Computed values

formula	symmetry	functional	density of states within about 0.2 eV of the Fermi level [states/eV per atom]
Ti2NbSi3	P-6m2, no. 187	vdW-DF3-opt1	0.536